HSE06 on r2SCAN geometries predicts that an H atom (of a hydroxyl; nearest O at 0.988 and 1.89 Å; its O has Ga at 1.88 Å (which has 4 O), In at 2.15 Å (6 O)) at interstitial H (charge +1; as a hydroxyl; nearest metals Ga at 2.4 Å, In at 2.5 Å, Ga at 2.5 Å, Ga at 2.8 Å and Ga at 3.0 Å) in a-InGaZnO (In:Ga:Zn = 2:3:1) (remark: such values missed their lab check, which had only other elements; a learned potential made the glass; includes a lasting rearrangement of the glass) has a ²H quadrupole coupling C_Q (eQV_zz/h) of 0.224 MHz and an EFG asymmetry parameter η of 0.07.
r2SCAN gives an H atom (neighbours Ga at 1.67 Å (which has 4 O), In at 2.07 Å (5 O); nearest O at 2.36 and 2.39 Å) at an O vacancy holding one H (charge -1; as H on metal; the missing O was bonded to 3 In and 1 Ga; nearest metals In at 1.9 Å, Ga at 2.1 Å, In at 2.1 Å, In at 2.6 Å and In at 3.3 Å) in amorphous oxide of In and Ga in the atomic ratio 2:1 (remark: such values missed their lab check, which had only other elements; a learned potential made the glass; the structure isn't a minimum in HSE06; it may ionize in a larger cell; metals trap two of the electrons, and in HSE06 such forms are almost never as stable as charge +1) a ²H quadrupole coupling C_Q (eQV_zz/h) of 0.051 MHz and an EFG asymmetry parameter η of 0.54.
HSE06 on r2SCAN geometries predicts that an H atom (of a hydroxyl; nearest O at 0.980 and 2.31 Å; its O has Ga at 1.91 Å (which has 4 O), Zn at 2.06 Å (4 O), Zn at 2.15 Å (4 O)) at interstitial H (charge -1; as a hydroxyl; nearest metals Ga at 2.4 Å, Zn at 2.4 Å, Zn at 2.5 Å, Zn at 2.6 Å and Zn at 2.7 Å) in amorphous Ga-Zn oxide (Ga:Zn = 1:2) (remark: such values missed their lab check, which had only other elements; a learned potential made the glass; metals trap two of the electrons, and in HSE06 such forms are almost never as stable as charge +1) has a ²H quadrupole coupling C_Q (eQV_zz/h) of 0.256 MHz and an EFG asymmetry parameter η of 0.06.
HSE06 on r2SCAN geometries gives an H atom (neighbours Zn at 1.67 Å (which has 4 O), Zn at 1.68 Å (3 O); nearest O at 2.90 and 2.95 Å) at an O vacancy holding one H (charge +1; as H on metal; the missing O was bonded to 1 Ga and 2 Zn; nearest metals Zn at 1.7 Å, Zn at 2.0 Å, Ga at 2.9 Å, Ga at 3.0 Å and Ga at 3.4 Å) in amorphous oxide of Ga and Zn in the atomic ratio 1:1 (remark: such values missed their lab check, which had only other elements; a learned potential made the glass) a ²H quadrupole coupling C_Q (eQV_zz/h) of 0.066 MHz and an EFG asymmetry parameter η of 0.38.
HSE06 on r2SCAN geometries gives an H atom (neighbours Ga at 1.54 Å (which has 3 O); nearest O at 2.29 and 2.57 Å) at an O vacancy with one H 3.7 Å away (charge -1; as H on metal; the missing O was bonded to 1 In and 2 Ga; the metals nearest to the vacant site are In at 1.5 Å, In at 2.0 Å, In at 2.4 Å, In at 3.3 Å and Ga at 3.3 Å) in amorphous In-Ga oxide (In:Ga = 1:1) (remark: such values missed their lab check, which had only other elements; a learned potential made the glass; it may ionize in a larger cell; metals trap two of the electrons, and in HSE06 such forms are almost never as stable as charge +1) a ²H quadrupole coupling C_Q (eQV_zz/h) of 0.078 MHz and an EFG asymmetry parameter η of 0.09.
HSE06 on r2SCAN geometries gives an H atom (neighbours In at 1.84 Å (which has 4 O), In at 1.89 Å (5 O); nearest O at 2.56 and 2.75 Å) at an O vacancy with one H 2.5 Å away (charge -1; as H on metal; the missing O was bonded to 2 In, 1 Ga and 1 Zn; the metals nearest to the vacant site are In at 1.8 Å, In at 1.9 Å, In at 2.7 Å, In at 3.3 Å and Ga at 3.6 Å) in a-InGaZnO (In:Ga:Zn = 5:1:3) (remark: such values missed their lab check, which had only other elements; a learned potential made the glass; it may ionize in a larger cell; metals trap two of the electrons, and in HSE06 such forms are almost never as stable as charge +1) a ²H quadrupole coupling C_Q (eQV_zz/h) of 0.079 MHz and an EFG asymmetry parameter η of 0.09.
HSE06 on r2SCAN geometries predicts that an H atom (neighbours Zn at 1.67 Å (which has 2 O), Ga at 1.79 Å (4 O); nearest O at 2.55 and 2.56 Å) at an O vacancy with one H 2.5 Å away (charge -1; as H on metal; the missing O was bonded to 1 Ga and 3 Zn; the metals nearest to the vacant site are Ga at 1.6 Å, Zn at 1.6 Å, Zn at 1.7 Å, Zn at 2.5 Å and Ga at 3.2 Å) in amorphous oxide of Ga and Zn in the atomic ratio 1:5 (remark: such values missed their lab check, which had only other elements; a learned potential made the glass; metals trap two of the electrons, and in HSE06 such forms are almost never as stable as charge +1) has a ²H quadrupole coupling C_Q (eQV_zz/h) of 0.072 MHz and an EFG asymmetry parameter η of 0.24.
HSE06 on r2SCAN geometries gives an H atom (neighbours In at 1.79 Å (which has 4 O), In at 2.24 Å (4 O); nearest O at 2.54 and 2.77 Å) at an O vacancy holding one H (charge +1; as H on metal; the missing O was bonded to 4 In; nearest metals In at 2.0 Å, In at 2.4 Å, In at 2.4 Å, In at 2.9 Å and In at 3.4 Å) in amorphous In-Zn oxide (In:Zn = 5:1) (remark: such values missed their lab check, which had only other elements; a learned potential made the glass) a ²H quadrupole coupling C_Q (eQV_zz/h) of 0.064 MHz and an EFG asymmetry parameter η of 0.02.
HSE06 on r2SCAN geometries gives an H atom (neighbours Ga at 1.58 Å (which has 4 O); nearest O at 2.61 and 2.63 Å) at an O vacancy holding one H (charge +1; as H on metal; the missing O was bonded to 1 In and 2 Ga; nearest metals Ga at 1.9 Å, Ga at 2.2 Å, In at 2.8 Å, In at 3.4 Å and In at 3.5 Å) in amorphous In-Ga-Zn oxide (In:Ga:Zn = 3:1:1) (remark: such values missed their lab check, which had only other elements; a learned potential made the glass) a ²H quadrupole coupling C_Q (eQV_zz/h) of 0.072 MHz and an EFG asymmetry parameter η of 0.17.
HSE06 on r2SCAN geometries predicts that an H atom (of a hydroxyl; nearest O at 1.008 and 1.67 Å; its O has Ga at 1.93 Å (which has 4 O), Zn at 2.18 Å (3 O), Ga at 2.23 Å (5 O)) at interstitial H (charge -1; as a hydroxyl; nearest metals Ga at 2.4 Å, Ga at 2.6 Å, Zn at 2.6 Å, Ga at 2.7 Å and Zn at 2.9 Å) in amorphous Ga-Zn oxide (Ga:Zn = 5:1) (remark: such values missed their lab check, which had only other elements; a learned potential made the glass; metals trap two of the electrons; includes a lasting rearrangement of the glass) has a ²H quadrupole coupling C_Q (eQV_zz/h) of 0.177 MHz and an EFG asymmetry parameter η of 0.04.
r2SCAN predicts that an H atom (of a hydroxyl; nearest O at 0.980 and 2.13 Å; its O has Ga at 1.91 Å (which has 4 O), Ga at 1.93 Å (4 O)) at interstitial H (charge -1; as a hydroxyl; nearest metals Ga at 2.4 Å, Ga at 2.4 Å, Zn at 2.6 Å, Ga at 3.2 Å and Ga at 3.3 Å) in a-InGaZnO4 (cooling rate 3 K/ps) (remark: such values missed their lab check, which had only other elements; a learned potential made the glass; it may ionize in a larger cell; metals trap two of the electrons, and in HSE06 such forms are almost never as stable as charge +1) has a ²H quadrupole coupling C_Q (eQV_zz/h) of 0.256 MHz and an EFG asymmetry parameter η of 0.10.
HSE06 on r2SCAN geometries gives an H atom (neighbours Ga at 1.60 Å (which has 4 O), Ga at 2.05 Å (3 O); nearest O at 2.67 and 2.71 Å) at an O vacancy holding one H (charge -1; as H on metal; the missing O was bonded to 1 In and 2 Ga; nearest metals Ga at 1.7 Å, Ga at 2.1 Å, Ga at 2.5 Å, In at 3.2 Å and In at 3.4 Å) in amorphous In-Ga-Zn oxide (In:Ga:Zn = 1:2:1) (remark: such values missed their lab check, which had only other elements; a learned potential made the glass; metals trap two of the electrons, and in HSE06 such forms are almost never as stable as charge +1; includes a lasting rearrangement of the glass) a ²H quadrupole coupling C_Q (eQV_zz/h) of 0.077 MHz and an EFG asymmetry parameter η of 0.13.
LAK on r2SCAN geometries predicts that an H atom (of a hydroxyl; nearest O at 0.988 and 2.84 Å; its O has Zn at 2.01 Å (which has 4 O), Zn at 2.09 Å (4 O), In at 2.24 Å (5 O); H at 1.50 Å) at two interstitial H from a split H2 (charge 0; as one H on metal and a hydroxyl; the metals nearest to either H are Zn at 1.6 Å, Zn at 2.4 Å, Zn at 2.5 Å, In at 2.6 Å and In at 2.7 Å) in amorphous oxide of In and Zn in the atomic ratio 1:5 (remark: such values missed their lab check, which had only other elements; a learned potential made the glass; includes a lasting rearrangement of the glass) has a ²H quadrupole coupling C_Q (eQV_zz/h) of 0.226 MHz and an EFG asymmetry parameter η of 0.01.
LAK on r2SCAN geometries gives an H atom (neighbours Ga at 1.60 Å (which has 4 O); nearest O at 2.78 and 2.80 Å) at an O vacancy holding one H (charge +1; as H on metal; the missing O was bonded to 1 In and 2 Ga; nearest metals Ga at 2.1 Å, In at 2.5 Å, Ga at 2.6 Å, Ga at 3.2 Å and Ga at 3.4 Å) in a-InGaZnO (In:Ga:Zn = 1:4:1) (remark: such values missed their lab check, which had only other elements; a learned potential made the glass) a ²H quadrupole coupling C_Q (eQV_zz/h) of 0.071 MHz and an EFG asymmetry parameter η of 0.02.
LAK on r2SCAN geometries gives an H atom (of a hydroxyl; nearest O at 0.992 and 1.64 Å; its O has Ga at 1.92 Å (which has 4 O), Zn at 2.04 Å (4 O), Zn at 2.43 Å (5 O)) at interstitial H (charge -1; as a hydroxyl; nearest metals Zn at 2.3 Å, Ga at 2.4 Å, Ga at 2.5 Å, Ga at 2.7 Å and Ga at 2.8 Å) in amorphous oxide of Ga and Zn in the atomic ratio 2:1 (remark: such values missed their lab check, which had only other elements; a learned potential made the glass; metals trap two of the electrons; includes a lasting rearrangement of the glass) a ²H quadrupole coupling C_Q (eQV_zz/h) of 0.205 MHz and an EFG asymmetry parameter η of 0.14.
HSE06 on r2SCAN geometries predicts that an H atom (neighbours Zn at 1.60 Å (which has 3 O), In at 2.02 Å (4 O), Zn at 2.09 Å (4 O); nearest O at 2.44 and 2.44 Å) at an O vacancy with one H 2.3 Å away (charge -1; as H on metal; the missing O was bonded to 1 In and 3 Zn; the metals nearest to the vacant site are In at 1.5 Å, Zn at 1.7 Å, Zn at 1.9 Å, Zn at 2.4 Å and Zn at 3.4 Å) in amorphous oxide of In and Zn in the atomic ratio 1:1 (remark: such values missed their lab check, which had only other elements; a learned potential made the glass; it may ionize in a larger cell; metals trap two of the electrons, and in HSE06 such forms are almost never as stable as charge +1) has a ²H quadrupole coupling C_Q (eQV_zz/h) of 0.072 MHz and an EFG asymmetry parameter η of 0.22.
HSE06 on r2SCAN geometries gives an H atom (neighbours Ga at 1.70 Å (which has 4 O), In at 2.00 Å (5 O); nearest O at 2.35 and 2.40 Å) at an O vacancy with one H 2.7 Å away (charge -1; as H on metal; the missing O was bonded to 1 In and 2 Ga; the metals nearest to the vacant site are Ga at 0.8 Å, In at 2.3 Å, Ga at 2.8 Å, Ga at 3.2 Å and Ga at 3.5 Å) in amorphous In-Ga oxide (In:Ga = 1:2) (remark: such values missed their lab check, which had only other elements; a learned potential made the glass; metals trap two of the electrons, and in HSE06 such forms are almost never as stable as charge +1) a ²H quadrupole coupling C_Q (eQV_zz/h) of 0.042 MHz and an EFG asymmetry parameter η of 0.53.
HSE06 on r2SCAN geometries predicts that an H atom (of a hydroxyl; nearest O at 1.027 and 1.52 Å; its O has In at 2.14 Å (which has 5 O), In at 2.28 Å (5 O), In at 2.34 Å (6 O)) at interstitial H (charge +1; as a hydroxyl; nearest metals In at 2.6 Å, In at 2.7 Å, In at 2.7 Å, In at 2.9 Å and In at 2.9 Å) in amorphous-phase In2O3 (remark: such values missed their lab check, which had only other elements; a learned potential made the glass) has a ²H quadrupole coupling C_Q (eQV_zz/h) of 0.138 MHz and an EFG asymmetry parameter η of 0.04.
r2SCAN gives an H atom (of a hydroxyl; nearest O at 0.980 and 1.81 Å; its O has In at 2.20 Å (which has 6 O), In at 2.32 Å (6 O)) at interstitial H (charge -1; as a hydroxyl; nearest metals In at 2.5 Å, In at 2.7 Å, In at 2.8 Å, In at 3.2 Å and In at 3.3 Å) in a-InGaZnO (In:Ga:Zn = 4:1:1) (remark: such values missed their lab check, which had only other elements; a learned potential made the glass; metals trap two of the electrons, and in HSE06 such forms are almost never as stable as charge +1; includes a lasting rearrangement of the glass) a ²H quadrupole coupling C_Q (eQV_zz/h) of 0.249 MHz and an EFG asymmetry parameter η of 0.11.
r2SCAN gives an H atom (neighbours Zn at 1.74 Å (which has 3 O), Zn at 1.80 Å (4 O); nearest O at 2.66 and 2.77 Å) at an O vacancy holding one H (charge -1; as H on metal; the missing O was bonded to 1 In and 3 Zn; nearest metals Zn at 1.9 Å, Zn at 2.1 Å, Zn at 2.1 Å, In at 2.2 Å and Zn at 3.1 Å) in amorphous In-Zn oxide (In:Zn = 1:3) (remark: such values missed their lab check, which had only other elements; a learned potential made the glass; it may ionize in a larger cell; metals trap two of the electrons, and in HSE06 such forms are almost never as stable as charge +1) a ²H quadrupole coupling C_Q (eQV_zz/h) of 0.061 MHz and an EFG asymmetry parameter η of 0.04.
LAK on r2SCAN geometries predicts that an H atom (neighbours In at 1.94 Å (which has 5 O), In at 2.23 Å (5 O), In at 2.24 Å (5 O); nearest O at 2.61 and 2.65 Å) at an O vacancy holding two H (charge +2; as one H on metal and a hydroxyl; the missing O was bonded to 3 In and 1 Ga; nearest metals In at 2.1 Å, In at 2.2 Å, Ga at 2.4 Å, In at 2.4 Å and Ga at 3.7 Å) in a-InGaZnO (In:Ga:Zn = 3:2:1) (remark: such values missed their lab check, which had only other elements; a learned potential made the glass) has a ²H quadrupole coupling C_Q (eQV_zz/h) of 0.021 MHz and an EFG asymmetry parameter η of 0.50.